transition-state theory on r2SCAN+rVV10 gives the reaction O-[C5H13O2Si]* + MoF6 → O-MoF5* + [C5H13O2Si]F at a full inhibitor layer of trimethoxy(propyl)silane (bound by Si(nPr)(OMe)3 + H* → SiC5H13O2* + CH4O; 2.8 per nm²) on amorphous SiO2 with 4.1 OH per nm² (1.45 nm² cell, gas at 10 Pa) (remark: not checked against measurements; an unconfirmed saddle; one patch of a glass that a learned potential made; the slab has a lower form; with estimated vibrations) a log₁₀ of the net reaction rate per surface site (s⁻¹) at 250 °C, side reactions ignored of -9.8, a log₁₀ of the net reaction rate per surface site (s⁻¹) at 400 °C, side reactions ignored of -7.4 and a log₁₀ of the net reaction rate per surface site (s⁻¹) at 550 °C, side reactions ignored of -5.9.

transition-state theory on rev-vdW-DF2//r2SCAN+rVV10 gives the reaction MoO2Cl2 → MoO2Cl* + Cl* at a full inhibitor layer of trichloro(propyl)silane (bound by Si(nPr)Cl3 → SiC3H7* + 3 Cl*; 2.0 per nm²), less one molecule per cell, on bare Mo(110) (1.54 nm² cell, gas at 10 Pa) (remark: not checked against measurements; an unconfirmed saddle; the inhibitors move aside, over an unknown barrier; the product can fall back, so it assumes a further step that takes 1 s; the reference layer relaxed to a lower form; with estimated vibrations) a log₁₀ of the net reaction rate per surface site (s⁻¹) at 250 °C, side reactions ignored of 2.4, a log₁₀ of the net reaction rate per surface site (s⁻¹) at 400 °C, side reactions ignored of 1.9 and a log₁₀ of the net reaction rate per surface site (s⁻¹) at 550 °C, side reactions ignored of 1.6.

transition-state theory on optB88-vdW//r2SCAN+rVV10 gives the reaction [C2H5O]* + Ru(EtCp)2 → EtCp* + [C2H5O]Ru(EtCp) (Ru(EtCp)2 = bis(ethylcyclopentadienyl)ruthenium) at a full inhibitor layer of ethanol (bound by EtOH → C2H5O* + ½ H2; 5.7 per nm²), less one molecule per cell, on bare Ru(0001) slab (surface cell area 1.57 nm², p = 10 Pa) (remark: not checked against measurements; from a constrained structure, not a true saddle; the separated products may be too high; with estimated vibrations) a log₁₀ of the net reaction rate per surface site (s⁻¹) at 150 °C, side reactions ignored of -25.0, a log₁₀ of the net reaction rate per surface site (s⁻¹) at 250 °C, side reactions ignored of -20.5 and a log₁₀ of the net reaction rate per surface site (s⁻¹) at 350 °C, side reactions ignored of -17.5.

transition-state theory on optB88-vdW//r2SCAN+rVV10 gives the reaction [CHO2]* + HfCl4 → Cl* + [CHO2]HfCl3* at a full inhibitor layer of HCOOH (bound by HCOOH → CHO2* + ½ H2; 6.7 per nm²) on bare Cu(111) slab (surface cell area 1.48 nm², p = 10 Pa) (remark: not checked against measurements; the product can fall back, so it assumes a further step that takes 1 s; with estimated vibrations) a log₁₀ of the net reaction rate per surface site (s⁻¹) at 150 °C, side reactions ignored of 4.1, a log₁₀ of the net reaction rate per surface site (s⁻¹) at 250 °C, side reactions ignored of 3.6 and a log₁₀ of the net reaction rate per surface site (s⁻¹) at 350 °C, side reactions ignored of 3.0.

transition-state theory on HSE06-D3(BJ)//r2SCAN+rVV10 predicts that the reaction O-[C4H12NSi]* + AlMe3 → O-AlMe2* + [C4H12NSi]Me (AlMe3 = trimethylaluminium) at a full inhibitor layer of bis(dimethylamino)dimethylsilane (bound by SiMe2(NMe2)2 + H* → SiC4H12N* + C2H7N; 1.8 per nm²) on OH-terminated amorphous Al2O3 (7.2 OH nm⁻²) (surface cell area 1.11 nm², p = 10 Pa) (remark: not checked against measurements; from a constrained structure, not a true saddle; one patch of a glass that a learned potential made; the slab has a lower form; with estimated vibrations) has a log₁₀ of the net reaction rate per surface site (s⁻¹) at 150 °C, side reactions ignored of -10.9, a log₁₀ of the net reaction rate per surface site (s⁻¹) at 250 °C, side reactions ignored of -6.5 and a log₁₀ of the net reaction rate per surface site (s⁻¹) at 350 °C, side reactions ignored of -5.3.

transition-state theory on r2SCAN+rVV10 predicts that the reaction HfCl4 → HfCl3* + Cl* at a full inhibitor layer of trimethoxy(propyl)silane (bound by Si(nPr)(OMe)3 → SiC5H13O2* + CH3O*; 1.7 per nm²) on pristine (100) surface of TiN (surface cell area 1.78 nm², p = 10 Pa) (remark: not checked against measurements; from a constrained structure, not a true saddle; its electronic state is in doubt; with estimated vibrations) has a log₁₀ of the net reaction rate per surface site (s⁻¹) at 150 °C, side reactions ignored of 4.2, a log₁₀ of the net reaction rate per surface site (s⁻¹) at 250 °C, side reactions ignored of 4.1 and a log₁₀ of the net reaction rate per surface site (s⁻¹) at 350 °C, side reactions ignored of 4.1.

transition-state theory on r2SCAN+rVV10 gives the reaction [C5H7O2]* + HfCp2Me2 → Me* + [C5H7O2]Hf(C5H5)2Me* (HfCp2Me2 = bis(cyclopentadienyl)dimethylhafnium) at a full inhibitor layer of acetylacetone (enol) (bound by Hacac + OH* → C5H7O2* + H2O; 3.3 per nm²) on OH-terminated amorphous HfO2 (6.7 OH nm⁻²) (surface cell area 1.19 nm², p = 10 Pa) (remark: not checked against measurements; a higher saddle may lie on the way; a product has no bond to the surface, and might desorb; an unconfirmed saddle; one patch of a glass that a learned potential made; the product can fall back, so it assumes a further step that takes 1 s; with estimated vibrations) a log₁₀ of the net reaction rate per surface site (s⁻¹) at 150 °C, side reactions ignored of -17.8, a log₁₀ of the net reaction rate per surface site (s⁻¹) at 250 °C, side reactions ignored of -15.4 and a log₁₀ of the net reaction rate per surface site (s⁻¹) at 350 °C, side reactions ignored of -15.3.

transition-state theory on r2SCAN+rVV10 gives the reaction NH2* + OctPO3H2 → C8H18O3P* + NH3 (OctPO3H2 = octylphosphonic acid) on amorphous Si3N4 with surface densities of 4.3 NH2 and 4.3 NH per nm² (surface cell area 2.33 nm², p = 10 Pa) (remark: this method missed its lab check on sticking probabilities; its edge-sharing tetrahedra may be unusually reactive; one patch of a glass that a learned potential made; other bonds change too; the slab has a lower form; with estimated vibrations) a log₁₀ of the net reaction rate per surface site (s⁻¹) at 150 °C, side reactions ignored of 4.2, a log₁₀ of the net reaction rate per surface site (s⁻¹) at 250 °C, side reactions ignored of 4.2, a log₁₀ of the net reaction rate per surface site (s⁻¹) at 350 °C, side reactions ignored of 4.2 and a log₁₀ of the net reaction rate per surface site (s⁻¹) at 450 °C, side reactions ignored of 3.8.